Computed values

According to PBE, a neutral Cd vacancy (next to 3 S and 1 Se) in Cd4SSe2Te (P3m1) (32-atom cell) has a mean outward NN displacement Δr around the defect of -0.035 Å and a max. displacement of host atoms of 0.262 Å.